{"formula": "Sn_i in amorphous TiO2", "case": "charge +4, Fermi level at mid-gap, mean over cells' lowest sites", "xc": "r2SCAN+rVV10 on r2SCAN geometries", "remark": "not checked against measurements; a learned potential made the glass", "solution energy relative to bulk Sn [eV]": -3.64, "incorporation energy relative to an isolated Sn atom [eV]": -7.03}
{"formula": "AuAl2", "sg": "Fm-3m", "case": "Re dopant on an Au site", "xc": "RPBE on r2SCAN geometries", "remark": "not checked against measurements", "dissolution energy of Re with elemental bulk Re and Au as reference states [eV]": 1.77}
{"formula": "MoN", "sg": "Pnma", "case": "Zn dopant on a Mo site", "xc": "PBEsol on r2SCAN geometries", "remark": "not checked against measurements; the perfect host can distort, which makes this less sure", "dissolution energy of Zn with elemental bulk Zn and Mo as reference states [eV]": 1.54}
{"formula": "TaSi2", "sg": "P6222", "case": "Re dopant on a Ta site, rich limits set by the pure elements or spontaneous vacancies, ignoring other compounds", "xc": "optB86b-vdW on r2SCAN geometries", "remark": "not checked against measurements", "dissolution energy of Re from bulk Re (Ta-rich) [eV]": 0.84, "dissolution energy of Re from bulk Re (Si-rich) [eV]": -0.52}